{"compound": "an adatom of Au on free-standing monolayer 1T-SnS2", "method": "hybrid DFT (HSE06)", "remark": "such values missed their lab check", "E(1+/0) - E_VBM [eV]": 1.83, "E_CBM - E(1+/0) [eV]": 0.69, "vacuum-aligned ε(+1/0) [eV]": -5.61}
{"compound": "gallium antimonide-I", "system": "O interstitial defect (O_i)", "method": "DD-RSH-CAM", "remark": "an unsure finite-size correction; a lower state may be missing; spin-orbit coupling matters here, and is left out; a charge may not be stable; this method missed its lab check", "E(0/2-) - E_VBM [eV]": 1.00, "E_CBM - E(0/2-) [eV]": 0.01}
{"compound": "zinc-blende GeSi", "system": "substitutional Fe impurity at the Ge site (Fe_Ge)", "method": "r²SCAN with HSE06 band edges", "remark": "less sure for a partly filled d or f shell; a charge may not be stable; this method missed its lab check", "E(1-/2-) - E_VBM [eV]": 0.99, "E_CBM - E(1-/2-) [eV]": 0.11}
{"compound": "4H-SiC", "space_group": "P63mc", "system": "Cl on C's site next to a vacancy of C, on the hexagonal site of C and the hexagonal site of C, net spin 0 μB at charge +1 and 1 μB at charge 0", "method": "DD-r²SCAN", "E(1+/0) - E_VBM [eV]": 2.65, "E_CBM - E(1+/0) [eV]": 0.85}
{"compound": "Cl_Bi point defect in suspended monolayer BiOCl", "method": "rev-vdW-DF2", "remark": "such values missed their lab check", "E(2+/0) - E_VBM [eV]": 0.10, "E_CBM - E(2+/0) [eV]": 2.66, "vacuum-aligned ε(+2/0) [eV]": -7.56}
{"compound": "isolated potassium adatom on an unsupported 2H-WS2 monolayer", "method": "r²SCAN+rVV10", "remark": "a shallow level, mostly set by the cell's size; depends on the cell's size; such values missed their lab check", "E(1+/0) - E_VBM [eV]": 1.59, "E_CBM - E(1+/0) [eV]": 0.38, "vacuum-aligned ε(+1/0) [eV]": -4.36}
{"compound": "alpha-quartz germanium dioxide", "space_group": "P3_121", "system": "W interstitial defect (W_i)", "method": "G₀W₀@r²SCAN + r²SCAN relaxation energies", "remark": "a lower state may be missing; spin-orbit coupling matters here, and is left out; less sure for a partly filled d or f shell; an unsure finite-size correction; the host's gap may be too narrow; not converged with the cell's size; not checked against measurements", "E(4+/2+) - E_VBM [eV]": 2.50}
{"compound": "w-aluminum nitride", "system": "substitutional C impurity at the N site (C_N), overall spin moment 0 μB when the defect charge is +3, 1 μB when it is +2", "method": "DD-r²SCAN", "remark": "one charge is never the lowest (negative U); a lower electronic state was found; the spin is unsure", "E(3+/2+) - E_VBM [eV]": 0.85, "E_CBM - E(3+/2+) [eV]": 5.80}
{"compound": "Zn4SeS3", "space_group": "P-43m", "system": "Sb on Se's site, an ordered alloy", "method": "hybrid DFT (HSE06)", "remark": "a charge may not be stable; an unsure finite-size correction; the host's gap may be too narrow; not checked against measurements", "E(5+/1+) - E_VBM [eV]": 0.15, "E_CBM - E(5+/1+) [eV]": 2.89}
{"compound": "InAl7N8", "space_group": "Cm", "system": "substitutional Fe impurity at the In site (Fe_In), chemically ordered alloy", "method": "r²SCAN with HSE06 band edges", "remark": "less sure for a partly filled d or f shell; the host's gap may be too narrow; this method missed its lab check", "E(2+/1+) - E_VBM [eV]": 0.36, "E_CBM - E(2+/1+) [eV]": 4.17, "E(1+/0) - E_VBM [eV]": 0.89, "E_CBM - E(1+/0) [eV]": 3.64, "E(0/1-) - E_VBM [eV]": 3.69, "E_CBM - E(0/1-) [eV]": 0.84}
{"compound": "vacant Ga site in freestanding monolayer GaSe", "method": "r²SCAN+rVV10", "remark": "such values missed their lab check", "E(1+/0) - E_VBM [eV]": 0.21, "E_CBM - E(1+/0) [eV]": 2.38, "vacuum-aligned ε(+1/0) [eV]": -5.87, "E(0/1-) - E_VBM [eV]": 0.69, "E_CBM - E(0/1-) [eV]": 1.90, "vacuum-aligned ε(0/-1) [eV]": -5.39}
{"compound": "C on Te's site in free-standing monolayer 2H-WTe2", "method": "dielectric-dependent range-separated hybrid r²SCAN", "remark": "the defect holds the carrier little better than the perfect sheet does; such values missed their lab check", "E(1-/2-) - E_VBM [eV]": 1.96, "E_CBM - E(1-/2-) [eV]": -0.06, "vacuum-aligned ε(-1/-2) [eV]": -3.24}